Simulation summary

[PBEsol] RuPtCuAl (Pmmm): average volume per atom = 13 Å³/atom
[PBEsol+SOC] scheelite-type BaMoO4, Ce-for-Ba substitution (Ce_Ba), 1 in 4: cell spin magnetic moment = 1.925 Bohr magnetons, largest local magnetic moment (spin contribution) = 0.942 Bohr magnetons, maximum absolute site-resolved orbital moment m_orb = 0.959 Bohr magnetons